DFT results

At the r²SCAN level, a vanadium atom occupying a Ti lattice site (site 1 of 2) in Ti₃LiS₆ (P3̄m1) (on 1 of 12 sublattice sites) (remark: doubtful: it includes the strain energy of another functional's geometry) shows a substitution energy E_sub of 1.14 eV. According to LDA, VHfSi (P4/nmm) has a density of electronic states g(E) within roughly 0.2 eV on either side of the Fermi level of 0.460 states/eV per atom. According to r²SCAN+D3(BJ), CaCsBr₃(101̄0) (P6₃/mmc) (thickness t = 20.0 Å) has an ionization energy of 6.38 eV. At the SevenNet-l3i5+D3(BJ) (machine-learned potential) level, the (001) surface of GeSnO4 (P21/c) (5.1 Å film) shows a surface energy γ of 1.44 J m-2. At the GGA-PBEsol level, a neutral missing Sb atom (next to 4 In) in GaIn₂Sb₃ (P3m1) (24-atom host supercell) shows an average outward relaxation of the first-neighbor shell around the defect of -0.330 angstrom and a largest atomic shift in the host crystal of 0.976 angstrom. According to r²SCAN, Pb substituting for Mg in eta-MgZn2 (P63/mmc) (1 in 12) has a density of electronic states g(E) within roughly 0.4 eV on either side of the Fermi level of 0.249 states/eV per atom. At the GGA-PBEsol level, TiHfSr₂O₆ (I4/m) shows an average volume per atom of 12.6 Å3/atom. At the GGA-PBEsol level, 1T-PtTe₂(112̄0) (thickness t = 10.1 Å) shows a density of electronic states g(E) within roughly 0.2 eV on either side of the Fermi level of 0.424 states/eV per atom. According to r²SCAN, WTi₂Si₆ (C222) has a computed band gap of 0.00 eV. According to PET-OMat-S+D3(BJ) (machine-learned potential), a neutral Si-on-Sn antisite (site 2 of 3) in Sn₃GeSi₂N₈ (Pm) (28-atom cell, μ_i = μ_i(pure element)) has an E_f of -2.67 eV. According to HSE06@PBE, AlKTe₂(101) (I4/mcm) (thickness t = 8.0 Å) has a computed direct band gap of 2.893 eV. According to GGA-PBE, GaCa₂Sr₂LiAs₄ (Cm) has an average volume per atom of 26.4 Å3/atom.